formula	space group	functional	bulk modulus [GPa]
V6NiSi	No. 200	r2SCAN meta-GGA	207
LaMo2O6	P-31m	r2SCAN meta-GGA	143
Ga2Ti2O7	P21/c	r2SCAN meta-GGA	87
CaPt3	No. 221	r2SCAN meta-GGA	161